DFT results

| compound | space group | case | functional | remark | ionization energy [eV] |
|---|---|---|---|---|---|
| trigonal strontium metatantalate (SrTa2O6) | P-31m | (11-20) slab, 10.6 Å thin film | r²SCAN | - | 7.97 |
| (11-20)-oriented rhombohedral TlTaF6 surface | R-3m | 11.6 Å thin film | HSE06 | - | 9.51 |
| Mo2Te2SeS | - | freestanding sheet | r²SCAN | doubtful | 5.35 |
| (100)-oriented tetragonal Li2SrGeS4 surface | I-42m | 13.0 Å thin film | SOGGA | - | 6.33 |